With r²SCAN, we obtain for a vacancy–Ca defect pair (V_{O}–Ca_{Al}) in α-aluminum oxide (q = -1) (remark: the vacancy's electrons may be shared out unevenly) a Bader charge of one Al atom 2.3 Å from the defect center (lower value of the 2 types at that distance) of 1.38 e, a Bader charge of one Al atom 2.3 Å from the defect center (higher value of the 2 types at that distance) of 2.42 e, a Bader charge on a single O atom at 2.4 Å from the defect centre of -1.64 e, an average partial charge from Bader analysis of 3 oxygen atoms 2.5 Å away from the defect center of -1.63 e, a Bader charge on a single Al atom at 2.5 Å from the defect centre of 2.33 e and an average partial charge from Bader analysis of 2 oxygen atoms 2.7 Å away from the defect center of -1.69 e.